r²SCAN predicts that CaGeP2 (space group I-42d) has an effective mass of electrons of 0.55 mₑ.